First-principles data

* BP (F-43m) with a substitutional germanium concentration of 2.7×10²¹ cm⁻³ (6.25% of the phosphorus sublattice), non-SOC calculation, ordered array of neutral impurities, host at its undoped r2SCAN lattice constants: r2SCAN (remark: not checked against measurements) number of delocalised holes introduced per dopant 1
* CdTe (F-43m) with P on 3.12% of the Te sites (4.5×10²⁰ cm⁻³), periodic array of neutral dopants, at the undoped r2SCAN+rVV10 lattice, no spin-orbit coupling: r2SCAN (remark: not checked against measurements) number of delocalised holes introduced per dopant 1
* HfS2 (P-3m1) with P on 5.56% of the S sites (1.7×10²¹ cm⁻³), bulk layered crystal, periodic array of neutral dopants, at the undoped r2SCAN+rVV10 lattice, no spin-orbit coupling: LAK on r2SCAN+rVV10 geometries (remark: not checked against measurements; one dopant per cell can't show mixed charge states) number of delocalised holes introduced per dopant 1
* Si-doped GaAlAs2 (P-4m2, 1.4×10²¹ cm⁻³, 6.25% of As sites substituted), ordered alloy, periodic dopants in charge state q = 0, undoped lattice parameters from r2SCAN, w/o SOC: r2SCAN (remark: not checked against measurements) number of delocalised holes introduced per dopant 1
* Te-site-doped 2H-MoTe2 (P63/mmc) with an atomic ratio Sb/(Te + Sb) of 2.08% (5.4×10²⁰ cm⁻³), layered bulk, neutral dopants in a periodic supercell, undoped r2SCAN+rVV10 lattice parameters, without SOC: TASK on r2SCAN+rVV10 geometries (remark: not checked against measurements) number of delocalised holes introduced per dopant 1
* F-43m CdTe containing 2.3×10²⁰ cm⁻³ of As_Te defects (1.56% of Te sites), ordered neutral dopants, r2SCAN+rVV10 lattice parameters of the pristine host, spin-orbit coupling neglected: LAK on r2SCAN geometries (remark: not checked against measurements) number of delocalised holes introduced per dopant 1
* AlAs (F-43m) with a substitutional magnesium concentration of 1.4×10²¹ cm⁻³ (6.25% of the aluminum sublattice), non-SOC calculation, ordered array of neutral impurities, host at its undoped r2SCAN lattice constants: LAK on r2SCAN geometries (remark: not checked against measurements) number of delocalised holes introduced per dopant 1